Computed values

PBEsol predicts that the band of the bend of GeH bonded to Ge and two Si (2 modes per cell) at the reacting site before the step GeH3* → GeH* + H2(g) (at two bonded surface atoms (Ge-GeH3 and Ge-H)) on otherwise hydrogen-covered silicon (110) face (simulation cell of 1.3 nm²) has a harmonic wavenumber (intensity-weighted mean) of 550 cm-1.